First-principles data

Formula; Symmetry; Case; Theory; Remark; Spin-resolved residual resistivity for spin aligned with the starting magnetization [μΩ·cm]; ρ0↓ (↓ = spin antiparallel to the starting moments) [μΩ·cm]
Al2Ti; Cmmm; antisite disorder, long-range order parameter -0.01, where 1 is ordered and 0 random, begun with parallel moments, atoms at rest, averaged over directions; PBEsol + Kubo-Greenwood; "not checked against measurements; relaxed without spin"; 290; 290
trinickel aluminide; Pm-3m; randomly located nickel vacancy defects (V_Ni), 12.0 per 100 lattice sites, i.e. 16% of the Ni sublattice, ferromagnetic initialization, static lattice, directionally averaged; LDA + Kubo-Greenwood on PBEsol geometries; "spin-orbit coupling, which is left out, would probably raise it; any ferromagnetism of this host is weak, and may not be real; a cell changed shape, which a film might not allow"; 130; 130
dicobalt silicide; Pnma; random distribution of Si on the Co sublattice, 12.0 per 100 lattice sites, i.e. 18% of the Co sublattice, ferromagnetic initialization, static lattice, directionally averaged; PBEsol + Kubo-Greenwood; "may be somewhat high, as the method gives the perfect crystal a resistivity too; the host has few or slow carriers, so it may be off severalfold; any ferromagnetism of this host is weak, and may not be real; a cell changed shape, which a film might not allow"; 390; 430
molybdenum; Im-3m; random distribution of Cr on the Mo sublattice, 25.0 per 100 host sites, ferromagnetic initial configuration, static lattice, directionally averaged; LDA + Kubo-Greenwood on PBEsol geometries; "functionals differ widely on it; from only two cells"; 7.1; 7.1